Formula; Case; Method; Remark; Result
hydroxylated m-HfO2(001) surface at a bridging OH coverage of 7.6 nm⁻²; "band of the bend of OH bonded to two Hf (mixed with the skeletal bend at OH bonded to two Hf; antisymmetric Hf-O stretch of OH bonded to two Hf; the 5th highest in wavenumber of 5 such; one mode per cell) at the reacting site after the step O-H* + HfCl4 → O-HfCl3* + HCl, cell area 1.1 nm²"; rev-vdW-DF2; "not checked against measurements; the product may have lower forms; less sure, as it couples to atoms that were held"; IR band intensity per simulation cell (electric field along the surface normal) 2.3 km/mol
amorphous SiO2 with 4.1 OH per nm²; "band of the twist of CH2 bonded to C and Si (mixed with the rock of CH3 bonded to C; the lower in wavenumber of 2 such; one mode per cell) at the reacting site after the step O-H* + Si(nPr)Cl3 → O-Si(nPr)Cl2* + HCl, 1.5 nm² cell"; r2SCAN+rVV10; "not checked against measurements; one small patch, and a learned potential made the glass; the product may have lower forms"; IR band intensity per simulation cell (electric field along the surface normal) 8.3 km/mol
(10-10) surface of AlN with one NH2 group bonded to each outermost aluminum and one hydrogen atom to each outermost nitrogen; "band of the rock of NH2 bonded to Al (mixed with the Al-N stretch of NH2 bonded to Al; motion of the slab's own bonds; 4 modes per cell) at the reacting site before the step N-H* + Hf(NEtMe)4 → N-Hf(NEtMe)3* + HNEtMe, cell area 0.9 nm²"; PBEsol; "not checked against measurements; less sure, as it couples to atoms that were held; rough, from few k-points"; IR band intensity per simulation cell (sum over both field directions parallel to the surface) 430 km/mol
H-covered Si(001)-2×1; "band of the rock of SiH2 bonded to two Si (the lower in wavenumber of 2 such; one mode per cell) at the reacting site before the step H* + H* → H2(g) (with both atoms from the first of two neighbouring top atoms that aren't dimerised (SiH-H and SiH-H); each site atom also has an outer H), 2.4 nm² cell"; PBEsol; "not checked against measurements; less sure, as it couples to atoms that were held; rough, from few k-points"; IR band intensity per simulation cell (sum over both field directions parallel to the surface) 18 km/mol
otherwise H-saturated Ge(110) surface; band of the umbrella of GeH3 bonded to Ge (one mode per cell) at the reacting site before the step GeH3* → GeH* + H2(g) (at two bonded surface atoms (Ge-GeH3 and Ge-H)), cell area 1.4 nm²; rev-vdW-DF2; not checked against measurements; IR band intensity per simulation cell (electric field along the surface normal) 86 km/mol
zinc-blende ZnS(110), with one H2S for each top Zn, a third of them split into SH and H; "band of the S-H stretch of SH2 bonded to Zn (the 4th highest in wavenumber of 6 such; one mode per cell), 1.2 nm² cell"; PBEsol; "not checked against measurements; rough, from few k-points"; IR band intensity per simulation cell (sum over both field directions parallel to the surface) 4100 km/mol
β-Si3N4(0001) with 6.0 NH2 and 6.0 NH per nm²; "band of the rock of CH3 bonded to C (mixed with the C-C stretch of CH2 bonded to C and Si; C-C stretch of CH3 bonded to C; the lower in wavenumber of 2 such; one mode per cell) at the reacting site after the step N-H* + Si(nPr)Cl3 → N-Si(nPr)Cl2* + HCl, 1.5 nm² cell"; PBEsol; "not checked against measurements; the product may have lower forms; rough, from few k-points"; IR band intensity per simulation cell (sum over both field directions parallel to the surface) 0.8 km/mol
H-saturated Si0.5Ge0.5(100)-(2×1) with one H per dimerized surface atom; "band of the symmetric Hf-N stretch of N bonded to two C and Hf (mixed with the rock of CH3 bonded to N; one mode per cell) at the reacting site after the step Si-H* + Hf(NMe2)4 → Si-Hf(NMe2)3* + HNMe2, cell area 1.2 nm²"; r2SCAN+rVV10; "not checked against measurements; this method's intensities are noisy on Si and Ge, and weak ones by twofold or more; one random arrangement of the alloy; the product may have lower forms"; IR band intensity per simulation cell (electric field along the surface normal) 2.9 km/mol
H-terminated diamond(111) (one H per surface C atom); band of the torsion of CH3 bonded to Si (2 modes per cell) at the reacting site after the step C-H* + SiMe3(NMe2) → C-SiMe3* + HNMe2, cell area 0.9 nm²; PBEsol; "not checked against measurements; the product may have lower forms; less sure, as it couples to atoms that were held"; IR band intensity per simulation cell (electric field along the surface normal) 0.0 km/mol
hydroxylated α-Al2O3(0001) (15.3 bridging OH/nm²); "band of the Hf-O stretch of O bonded to C and Hf (mixed with the motion of the slab's own bonds; one mode per cell) at the reacting site after the step O-H* + Hf(OMe)4 → O-Hf(OMe)3* + MeOH, cell area 1.4 nm²"; PBEsol; "not checked against measurements; the product may have lower forms; less sure, as it couples to atoms that were held"; IR band intensity per simulation cell (electric field along the surface normal) 5.5 km/mol
bare Ru(0001); "band of the C-C stretch of CH3 bonded to C (mixed with the skeletal bend at Ru bonded to C and 9 Ru; one mode per cell) at the reacting site before the step Et* + H* → C2H6 (earlier: C2H6 dissociates at a bond to H), 1.0 nm² cell"; rev-vdW-DF2; not checked against measurements; IR band intensity per simulation cell (electric field along the surface normal) 0.7 km/mol
bare (111)-oriented Cu; band of the up-and-down vibration of H bonded to three Cu (one mode per cell) at the reacting site after the step aniline → NHPh* + H* (aniline dissociates at a bond to H), cell area 0.9 nm²; rev-vdW-DF2; "not checked against measurements; the product may have lower forms"; IR band intensity per simulation cell (electric field along the surface normal) 1.2 km/mol